Relaxed structures from a DFT study of the step Ge2H6(g) → GeH3* + GeH3* (at the two atoms of one dimer (bare Si and bare Ge)) on otherwise H-covered Si(001)-2×1

They can include metastable forms, forms that only their symmetry keeps from distorting, and reference structures, such as a clean host or a free molecule. Many lattices were held, and may come from another functional. Learned potentials proposed many of the starting structures, and made any amorphous part.

A slab (3 Ge, 52 H and 111 Si atoms), relaxed in r2SCAN+rVV10 with the first 64 atoms held:
166
Lattice="15.3748 0 0 0 15.3748 0 0 0 22" pbc="T T F"
H 1.922 0.789 4.75
H 5.766 0.789 4.75
H 9.609 0.789 4.75
H 13.453 0.789 4.75
H 1.922 3.055 4.75
H 5.766 3.055 4.75
H 9.609 3.055 4.75
H 13.453 3.055 4.75
H 1.922 4.633 4.75
H 5.766 4.633 4.75
H 9.609 4.633 4.75
H 13.453 4.633 4.75
H 1.922 6.899 4.75
H 5.766 6.899 4.75
H 9.609 6.899 4.75
H 13.453 6.899 4.75
H 1.922 8.476 4.75
H 5.766 8.476 4.75
H 9.609 8.476 4.75
H 13.453 8.476 4.75
H 1.922 10.742 4.75
H 5.766 10.742 4.75
H 9.609 10.742 4.75
H 13.453 10.742 4.75
H 1.922 12.32 4.75
H 5.766 12.32 4.75
H 9.609 12.32 4.75
H 13.453 12.32 4.75
H 1.922 14.586 4.75
H 5.766 14.586 4.75
H 9.609 14.586 4.75
H 13.453 14.586 4.75
Si 1.922 1.922 5.718
Si 5.766 1.922 5.718
Si 9.609 1.922 5.718
Si 13.453 1.922 5.718
Si 1.922 5.766 5.718
Si 5.766 5.766 5.718
Si 9.609 5.766 5.718
Si 13.453 5.766 5.718
Si 1.922 9.609 5.718
Si 5.766 9.609 5.718
Si 9.609 9.609 5.718
Si 13.453 9.609 5.718
Si 1.922 13.453 5.718
Si 5.766 13.453 5.718
Si 9.609 13.453 5.718
Si 13.453 13.453 5.718
Si 0 1.922 7.077
Si 3.844 1.922 7.077
Si 7.687 1.922 7.077
Si 11.531 1.922 7.077
Si 0 5.766 7.077
Si 3.844 5.766 7.077
Si 7.687 5.766 7.077
Si 11.531 5.766 7.077
Si 0 9.609 7.077
Si 3.844 9.609 7.077
Si 7.687 9.609 7.077
Si 11.531 9.609 7.077
Si 0 13.453 7.077
Si 3.844 13.453 7.077
Si 7.687 13.453 7.077
Si 11.531 13.453 7.077
Si 3.876 0 8.433
Si 7.654 0 8.433
Si 11.564 0 8.433
Si 15.342 0 8.433
Si 3.876 3.843 8.433
Si 7.652 3.843 8.431
Si 11.563 3.843 8.433
Si 15.343 3.843 8.432
Si 3.877 7.687 8.433
Si 7.656 7.688 8.434
Si 11.564 7.687 8.433
Si 15.343 7.688 8.434
Si 3.877 11.531 8.432
Si 7.654 11.532 8.432
Si 11.565 11.532 8.432
Si 15.343 11.532 8.432
Si 1.922 0 9.706
Si 9.608 0 9.705
Si 1.921 3.844 9.706
Si 9.606 3.841 9.702
Si 1.923 7.687 9.707
Si 9.611 7.688 9.707
Si 1.923 11.531 9.706
Si 9.609 11.534 9.702
Si 5.765 0 9.874
Si 13.454 0 9.873
Si 5.764 3.843 9.873
Si 13.454 3.841 9.871
Si 5.766 7.687 9.874
Si 13.453 7.688 9.874
Si 5.765 11.532 9.873
Si 13.455 11.534 9.871
Si 1.922 1.922 11.02
Si 9.609 1.921 11.018
Si 1.921 5.765 11.021
Si 9.605 5.761 11.014
Si 1.924 9.609 11.021
Si 9.615 9.614 11.015
Si 1.922 13.453 11.02
Si 9.609 13.454 11.018
Si 5.765 1.922 11.275
Si 13.454 1.921 11.275
Si 5.764 5.764 11.274
Si 13.456 5.762 11.27
Si 5.766 9.611 11.273
Si 13.458 9.613 11.271
Si 5.765 13.453 11.275
Si 13.454 13.454 11.275
Si 0.11 1.922 12.513
Si 3.734 1.922 12.513
Si 7.798 1.923 12.512
Si 11.421 1.917 12.511
Si 11.421 5.74 12.491
Si 0.108 5.765 12.514
Si 3.734 5.764 12.513
Si 7.795 5.763 12.511
Si 0.111 9.611 12.512
Si 3.737 9.609 12.515
Si 7.801 9.614 12.501
Si 11.427 9.634 12.501
Si 0.11 13.453 12.513
Si 3.734 13.453 12.513
Si 7.797 13.453 12.512
Si 11.421 13.458 12.51
Si 0.718 0 13.73
Si 3.126 0 13.73
Si 8.405 0.001 13.73
Si 10.812 0 13.73
Si 0.718 3.843 13.732
Si 3.125 3.843 13.731
Si 8.407 3.843 13.732
Si 10.815 3.836 13.727
Si 0.719 7.688 13.727
Si 3.123 7.687 13.728
Si 8.375 7.692 13.729
Si 0.719 11.531 13.731
Si 3.127 11.531 13.732
Si 8.407 11.531 13.729
Si 10.815 11.542 13.731
Ge 10.827 7.683 13.758
H 0.184 -0.001 15.124
H 3.66 0 15.124
H 7.871 0 15.123
H 11.348 0 15.123
H 0.183 3.843 15.125
H 3.66 3.844 15.125
H 7.874 3.835 15.126
H 11.356 3.846 15.119
H 0.197 7.691 15.125
H 3.642 7.683 15.127
H 0.184 11.53 15.125
H 3.661 11.532 15.126
H 7.869 11.529 15.122
H 11.351 11.543 15.123
Ge 7.526 7.768 15.942
H 6.054 8.19 15.932
H 13.142 7.083 15.977
Ge 11.702 7.6 16.009
H 7.637 6.408 16.633
H 11.685 8.984 16.658
H 8.31 8.791 16.768
H 10.86 6.647 16.86

A slab (3 Ge, 52 H and 111 Si atoms), relaxed in rev-vdW-DF2 with the first 64 atoms held:
166
Lattice="15.3748 0 0 0 15.3748 0 0 0 22" pbc="T T F"
H 1.922 0.789 4.75
H 5.766 0.789 4.75
H 9.609 0.789 4.75
H 13.453 0.789 4.75
H 1.922 3.055 4.75
H 5.766 3.055 4.75
H 9.609 3.055 4.75
H 13.453 3.055 4.75
H 1.922 4.633 4.75
H 5.766 4.633 4.75
H 9.609 4.633 4.75
H 13.453 4.633 4.75
H 1.922 6.899 4.75
H 5.766 6.899 4.75
H 9.609 6.899 4.75
H 13.453 6.899 4.75
H 1.922 8.476 4.75
H 5.766 8.476 4.75
H 9.609 8.476 4.75
H 13.453 8.476 4.75
H 1.922 10.742 4.75
H 5.766 10.742 4.75
H 9.609 10.742 4.75
H 13.453 10.742 4.75
H 1.922 12.32 4.75
H 5.766 12.32 4.75
H 9.609 12.32 4.75
H 13.453 12.32 4.75
H 1.922 14.586 4.75
H 5.766 14.586 4.75
H 9.609 14.586 4.75
H 13.453 14.586 4.75
Si 1.922 1.922 5.718
Si 5.766 1.922 5.718
Si 9.609 1.922 5.718
Si 13.453 1.922 5.718
Si 1.922 5.766 5.718
Si 5.766 5.766 5.718
Si 9.609 5.766 5.718
Si 13.453 5.766 5.718
Si 1.922 9.609 5.718
Si 5.766 9.609 5.718
Si 9.609 9.609 5.718
Si 13.453 9.609 5.718
Si 1.922 13.453 5.718
Si 5.766 13.453 5.718
Si 9.609 13.453 5.718
Si 13.453 13.453 5.718
Si 0 1.922 7.077
Si 3.844 1.922 7.077
Si 7.687 1.922 7.077
Si 11.531 1.922 7.077
Si 0 5.766 7.077
Si 3.844 5.766 7.077
Si 7.687 5.766 7.077
Si 11.531 5.766 7.077
Si 0 9.609 7.077
Si 3.844 9.609 7.077
Si 7.687 9.609 7.077
Si 11.531 9.609 7.077
Si 0 13.453 7.077
Si 3.844 13.453 7.077
Si 7.687 13.453 7.077
Si 11.531 13.453 7.077
Si 3.877 0 8.444
Si 7.654 0 8.443
Si 11.564 0 8.444
Si 15.342 0 8.443
Si 3.876 3.843 8.443
Si 7.652 3.843 8.442
Si 11.563 3.844 8.444
Si 15.342 3.843 8.442
Si 3.877 7.687 8.444
Si 7.656 7.688 8.445
Si 11.564 7.687 8.444
Si 15.342 7.688 8.445
Si 3.877 11.531 8.443
Si 7.654 11.532 8.443
Si 11.565 11.532 8.443
Si 15.343 11.532 8.443
Si 1.922 0 9.727
Si 9.609 0 9.726
Si 1.921 3.844 9.726
Si 9.606 3.842 9.724
Si 1.922 7.687 9.727
Si 9.611 7.687 9.729
Si 1.923 11.531 9.727
Si 9.609 11.533 9.724
Si 5.765 0 9.892
Si 13.454 0 9.892
Si 5.764 3.843 9.891
Si 13.454 3.842 9.889
Si 5.767 7.687 9.893
Si 13.452 7.688 9.893
Si 5.765 11.532 9.89
Si 13.454 11.533 9.89
Si 9.605 5.762 11.049
Si 9.615 9.613 11.049
Si 1.922 1.922 11.051
Si 9.609 1.921 11.05
Si 1.921 5.765 11.052
Si 1.925 9.609 11.052
Si 1.922 13.453 11.051
Si 9.609 13.453 11.05
Si 5.765 1.922 11.301
Si 13.453 1.921 11.3
Si 5.764 5.763 11.3
Si 13.455 5.762 11.298
Si 5.766 9.611 11.299
Si 13.457 9.613 11.299
Si 5.766 13.452 11.301
Si 13.453 13.453 11.301
Si 11.423 5.74 12.536
Si 7.798 9.613 12.544
Si 11.429 9.632 12.546
Si 0.107 1.922 12.552
Si 3.737 1.922 12.552
Si 7.794 1.922 12.552
Si 11.424 1.917 12.551
Si 0.105 5.765 12.553
Si 3.737 5.765 12.552
Si 7.791 5.764 12.553
Si 0.108 9.611 12.551
Si 3.74 9.61 12.554
Si 0.107 13.453 12.553
Si 3.737 13.453 12.552
Si 7.794 13.453 12.552
Si 11.424 13.457 12.55
Si 0.714 0 13.783
Si 3.131 0 13.783
Si 8.4 0 13.783
Si 10.817 -0.001 13.783
Si 0.713 3.844 13.784
Si 3.13 3.844 13.784
Si 8.402 3.842 13.786
Si 10.819 3.834 13.782
Si 0.715 7.688 13.779
Si 3.127 7.687 13.78
Si 8.364 7.692 13.789
Ge 10.831 7.683 13.828
Si 0.715 11.531 13.784
Si 3.132 11.531 13.785
Si 8.402 11.532 13.784
Si 10.819 11.543 13.786
H 0.168 -0.001 15.186
H 3.676 0 15.186
H 7.854 0 15.186
H 11.364 0 15.185
H 0.166 3.843 15.187
H 3.677 3.845 15.187
H 7.857 3.834 15.189
H 11.369 3.843 15.184
H 0.182 7.691 15.186
H 3.656 7.683 15.188
H 0.167 11.529 15.187
H 3.678 11.532 15.188
H 7.854 11.53 15.187
H 11.366 11.545 15.189
H 13.188 7.09 16.042
Ge 7.484 7.764 16.009
H 5.998 8.177 15.98
Ge 11.734 7.602 16.091
H 7.6 6.392 16.702
H 11.714 8.999 16.741
H 8.258 8.801 16.848
H 10.897 6.637 16.954

A slab (3 Ge, 52 H and 111 Si atoms), relaxed in PBEsol with the first 64 atoms held:
166
Lattice="15.3748 0 0 0 15.3748 0 0 0 22" pbc="T T F"
H 1.922 0.789 4.75
H 5.766 0.789 4.75
H 9.609 0.789 4.75
H 13.453 0.789 4.75
H 1.922 3.055 4.75
H 5.766 3.055 4.75
H 9.609 3.055 4.75
H 13.453 3.055 4.75
H 1.922 4.633 4.75
H 5.766 4.633 4.75
H 9.609 4.633 4.75
H 13.453 4.633 4.75
H 1.922 6.899 4.75
H 5.766 6.899 4.75
H 9.609 6.899 4.75
H 13.453 6.899 4.75
H 1.922 8.476 4.75
H 5.766 8.476 4.75
H 9.609 8.476 4.75
H 13.453 8.476 4.75
H 1.922 10.742 4.75
H 5.766 10.742 4.75
H 9.609 10.742 4.75
H 13.453 10.742 4.75
H 1.922 12.32 4.75
H 5.766 12.32 4.75
H 9.609 12.32 4.75
H 13.453 12.32 4.75
H 1.922 14.586 4.75
H 5.766 14.586 4.75
H 9.609 14.586 4.75
H 13.453 14.586 4.75
Si 1.922 1.922 5.718
Si 5.766 1.922 5.718
Si 9.609 1.922 5.718
Si 13.453 1.922 5.718
Si 1.922 5.766 5.718
Si 5.766 5.766 5.718
Si 9.609 5.766 5.718
Si 13.453 5.766 5.718
Si 1.922 9.609 5.718
Si 5.766 9.609 5.718
Si 9.609 9.609 5.718
Si 13.453 9.609 5.718
Si 1.922 13.453 5.718
Si 5.766 13.453 5.718
Si 9.609 13.453 5.718
Si 13.453 13.453 5.718
Si 0 1.922 7.077
Si 3.844 1.922 7.077
Si 7.687 1.922 7.077
Si 11.531 1.922 7.077
Si 0 5.766 7.077
Si 3.844 5.766 7.077
Si 7.687 5.766 7.077
Si 11.531 5.766 7.077
Si 0 9.609 7.077
Si 3.844 9.609 7.077
Si 7.687 9.609 7.077
Si 11.531 9.609 7.077
Si 0 13.453 7.077
Si 3.844 13.453 7.077
Si 7.687 13.453 7.077
Si 11.531 13.453 7.077
Si 3.879 0 8.433
Si 7.652 0 8.433
Si 11.566 0 8.433
Si 15.34 0 8.433
Si 3.878 3.844 8.433
Si 7.651 3.843 8.432
Si 11.565 3.844 8.433
Si 15.34 3.843 8.432
Si 3.879 7.687 8.433
Si 7.654 7.688 8.434
Si 11.566 7.687 8.433
Si 15.34 7.688 8.434
Si 3.879 11.531 8.433
Si 7.653 11.531 8.433
Si 11.566 11.531 8.433
Si 15.341 11.531 8.433
Si 1.922 0 9.705
Si 9.609 0 9.704
Si 1.921 3.844 9.705
Si 9.606 3.843 9.704
Si 1.922 7.687 9.705
Si 9.611 7.687 9.707
Si 1.922 11.531 9.705
Si 9.609 11.532 9.704
Si 5.766 0 9.875
Si 13.453 0 9.874
Si 5.765 3.843 9.874
Si 13.453 3.842 9.873
Si 5.767 7.687 9.876
Si 13.452 7.687 9.876
Si 5.765 11.532 9.874
Si 13.454 11.532 9.874
Si 1.922 1.922 11.02
Si 9.609 1.921 11.02
Si 1.922 5.766 11.021
Si 9.606 5.764 11.02
Si 1.924 9.609 11.021
Si 9.613 9.611 11.021
Si 1.922 13.453 11.02
Si 9.609 13.453 11.02
Si 5.765 1.922 11.274
Si 13.453 1.921 11.274
Si 5.766 5.764 11.274
Si 13.454 5.763 11.272
Si 5.767 9.61 11.274
Si 13.455 9.611 11.273
Si 5.766 13.453 11.274
Si 13.454 13.453 11.274
Si 0.109 1.921 12.511
Si 3.735 1.922 12.511
Si 7.796 1.923 12.51
Si 11.422 1.916 12.509
Si 11.421 5.744 12.5
Si 0.108 5.765 12.511
Si 3.735 5.765 12.51
Si 7.795 5.767 12.513
Si 0.11 9.61 12.51
Si 3.737 9.609 12.512
Si 7.799 9.61 12.507
Si 11.426 9.628 12.507
Si 0.109 13.453 12.511
Si 3.735 13.453 12.511
Si 7.796 13.454 12.511
Si 11.423 13.458 12.509
Si 0.722 0 13.725
Si 3.122 0 13.725
Si 8.409 0.001 13.725
Si 10.808 -0.001 13.725
Si 0.722 3.843 13.725
Si 3.122 3.843 13.725
Si 8.41 3.843 13.726
Si 10.81 3.833 13.723
Si 0.722 7.687 13.723
Si 3.121 7.687 13.723
Si 8.375 7.691 13.743
Si 0.723 11.531 13.725
Si 3.123 11.531 13.725
Si 8.411 11.532 13.724
Si 10.811 11.542 13.725
Ge 10.823 7.683 13.778
H 0.189 -0.001 15.134
H 3.656 0.001 15.133
H 7.875 0 15.133
H 11.343 0 15.133
H 0.188 3.843 15.134
H 3.655 3.844 15.133
H 7.879 3.837 15.136
H 11.347 3.841 15.131
H 0.19 7.687 15.133
H 3.651 7.687 15.134
H 0.189 11.53 15.133
H 3.656 11.532 15.134
H 7.877 11.531 15.133
H 11.345 11.542 15.134
H 6.024 8.132 15.934
H 13.16 7.132 15.995
Ge 11.702 7.618 16.032
Ge 7.514 7.748 15.956
H 7.655 6.38 16.641
H 11.658 9.013 16.674
H 8.274 8.791 16.791
H 10.873 6.648 16.889
